Simulation summary

SG4 gives the ordered Mg0.2Zn0.8Se0.8Te0.2(010) surface in No. 44 (6.1 Å film) an E_vac − E_VBM of 5.14 eV.
DFT (r2SCAN) predicts that the wolframite-type NbScO4(110) surface (7.3 Å film) has an E_vac − E_VBM of 6.99 eV.
r2SCAN+D3(BJ)-ATM gives the AuNa3O2(100) surface in No. 136 (4.8 Å film) an E_vac − E_VBM of 3.33 eV.
WC predicts that the Ca3N2(10-11) surface in No. 164 (17.8 Å film) has an E_vac − E_VBM of 2.44 eV.
DFT (PBEsol) gives the SnCu2SSe2(110) surface in No. 36 (11.8 Å film) an E_vac − E_VBM of 5.05 eV.
hybrid DFT (HSE06) predicts that the InSbSnS(11-20) surface in No. 160 (4.8 Å film) has an E_vac − E_VBM of 5.30 eV.
DFT (PBEsol) gives the (001) surface of RhSbS in P213 (12.0 Å film) an E_vac − E_VBM of 4.88 eV.
DFT (PBEsol) gives the B-Ta2O5(001) surface (8.0 Å film) an E_vac − E_VBM of 8.36 eV.